PBEsol on r2SCAN+rVV10 geometries run on SrHfO3 perovskite (2 Ta_Hf + 1 Sr vacancy per 8 f.u.), stress-free P1 cell, most stable ordering found, pseudocubic frame with a ≤ b ≤ c (remark: not checked against measurements) finished: mean Born effective charge of Sr along a = 2.47 e, mean Born effective charge of Sr along b = 2.51 e, mean Born effective charge of Sr along c = 2.53 e, mean Born effective charge of Hf along a = 5.96 e, mean Born effective charge of Hf along b = 5.89 e, mean Born effective charge of Hf along c = 6.04 e
PBEsol on r2SCAN+rVV10 geometries run on RP-phase Sr2TiO4 co-doped with 2 La at the Sr site and 2 Sc at the Ti site per 4 f.u., lowest arrangement found, stress-free, space group Pc, the ideal Ruddlesden-Popper cell's axes a ≤ b (remark: not checked against measurements) finished: mean Born effective charge of Sr along a = 2.38 e, mean Born effective charge of Sr along b = 2.38 e, mean Born effective charge of Sr along c = 2.70 e, mean Born effective charge of La along a = 3.83 e, mean Born effective charge of La along b = 3.83 e, mean Born effective charge of La along c = 4.37 e
PBEsol on r2SCAN+rVV10 geometries run on Ruddlesden-Popper Sr2TiO4, stress-free, space group I4/mmm, the ideal Ruddlesden-Popper cell's axes a ≤ b (remark: not checked against measurements) finished: mean Born effective charge of Sr along a = 2.38 e, mean Born effective charge of Sr along b = 2.38 e, mean Born effective charge of Sr along c = 2.71 e, mean Born effective charge of Ti along a = 7.02 e, mean Born effective charge of Ti along b = 7.02 e, mean Born effective charge of Ti along c = 5.15 e
PBEsol on r2SCAN+rVV10 geometries run on perovskite SrHfO3 with 1 Sc and 1 Ta both substituting for Hf per 8 formula units, lowest-energy configuration found, zero stress, space group P-1, pseudocubic axes with a ≤ b ≤ c (remark: not checked against measurements) finished: mean Born effective charge of Sr along a = 2.49 e, mean Born effective charge of Sr along b = 2.53 e, mean Born effective charge of Sr along c = 2.53 e, mean Born effective charge of Hf along a = 5.73 e, mean Born effective charge of Hf along b = 5.78 e, mean Born effective charge of Hf along c = 5.76 e
PBEsol on r2SCAN+rVV10 geometries run on perovskite SrHfO3 with 1 N for O and 1 F for O in 8 formula units, lowest arrangement found, stress-free, space group P1, pseudocubic axes a ≤ b ≤ c (remark: not checked against measurements) finished: mean Born effective charge of Sr along a = 2.47 e, mean Born effective charge of Sr along b = 2.51 e, mean Born effective charge of Sr along c = 2.54 e, mean Born effective charge of Hf along a = 5.62 e, mean Born effective charge of Hf along b = 5.61 e, mean Born effective charge of Hf along c = 5.51 e
PBEsol on r2SCAN+rVV10 geometries run on perovskite SrSnO3, (110) film at 0% biaxial strain, space group Pnma, pseudocubic axes a ≤ b (remark: not checked against measurements; functionals give different space groups) finished: mean Born effective charge of Sr along a = 2.50 e, mean Born effective charge of Sr along b = 2.55 e, mean Born effective charge of Sr along c = 2.54 e, mean Born effective charge of Sn along a = 4.29 e, mean Born effective charge of Sn along b = 4.28 e, mean Born effective charge of Sn along c = 4.28 e
PBEsol on r2SCAN+rVV10 geometries run on perovskite-type SrZrO3, film orientation: (111), biaxial strain: -2%, SG: P21/c, axes: pseudocubic, a ≤ b ≤ c (remark: not checked against measurements) finished: mean Born effective charge of Sr along a = 2.45 e, mean Born effective charge of Sr along b = 2.51 e, mean Born effective charge of Sr along c = 2.51 e, mean Born effective charge of Zr along a = 5.97 e, mean Born effective charge of Zr along b = 5.93 e, mean Born effective charge of Zr along c = 5.93 e
PBEsol on r2SCAN+rVV10 geometries run on perovskite SrTiO3 with 2 interstitial H and 1 Sr vacancy in 8 formula units, lowest arrangement found, stress-free, space group Pm, pseudocubic axes a ≤ b ≤ c (remark: not checked against measurements) finished: mean Born effective charge of Sr along a = 2.47 e, mean Born effective charge of Sr along b = 2.54 e, mean Born effective charge of Sr along c = 2.58 e, mean Born effective charge of Ti along a = 6.87 e, mean Born effective charge of Ti along b = 6.23 e, mean Born effective charge of Ti along c = 6.33 e
PBEsol on r2SCAN+rVV10 geometries run on perovskite-type SrTiO3, (110) film clamped to the lattice of SrNbO3, space group Cc, pseudocubic axes a ≤ b (remark: not checked against measurements) finished: mean Born effective charge of Sr along a = 2.54 e, mean Born effective charge of Sr along b = 2.54 e, mean Born effective charge of Sr along c = 2.60 e, mean Born effective charge of Ti along a = 6.58 e, mean Born effective charge of Ti along b = 6.58 e, mean Born effective charge of Ti along c = 5.86 e
PBEsol on r2SCAN+rVV10 geometries run on SrHfO3 perovskite (2 Al_Hf + 1 O vacancy per 8 f.u.), lowest arrangement found, stress-free, space group Amm2, pseudocubic axes a ≤ b ≤ c (remark: not checked against measurements) finished: mean Born effective charge of Sr along a = 2.51 e, mean Born effective charge of Sr along b = 2.51 e, mean Born effective charge of Sr along c = 2.54 e, mean Born effective charge of Hf along a = 5.45 e, mean Born effective charge of Hf along b = 5.45 e, mean Born effective charge of Hf along c = 5.71 e
PBEsol on r2SCAN+rVV10 geometries run on perovskite SrTiO3 with 1 Sc and 1 Nb both substituting for Ti per 4 formula units, stress-free P1 cell, most stable ordering found, pseudocubic frame with a ≤ b ≤ c (remark: not checked against measurements) finished: mean Born effective charge of Sr along a = 2.50 e, mean Born effective charge of Sr along b = 2.50 e, mean Born effective charge of Sr along c = 2.61 e, mean Born effective charge of Ti along a = 6.73 e, mean Born effective charge of Ti along b = 6.73 e, mean Born effective charge of Ti along c = 6.48 e
PBEsol on r2SCAN+rVV10 geometries run on 4-formula-unit SrTiO3 perovskite supercell with 1 Hf substituted for Ti, (001)-oriented film under -1% biaxial strain, space group P4, pseudocubic setting with a ≤ b (remark: not checked against measurements; functionals give different space groups; for one orientation of the dopants) finished: mean Born effective charge of Sr along a = 2.49 e, mean Born effective charge of Sr along b = 2.49 e, mean Born effective charge of Sr along c = 2.63 e, mean Born effective charge of Hf along a = 6.39 e, mean Born effective charge of Hf along b = 6.39 e, mean Born effective charge of Hf along c = 6.44 e